Computed values

We ran r2SCAN+rVV10 on GeIn₄STe₆ in P3̄m1, #164 (lattice parameters set to GeSc₄STe₆ values) (remark: without LO-TO splitting) and found that its maximum zone-center phonon frequency (no LO-TO splitting) is 208 1/cm.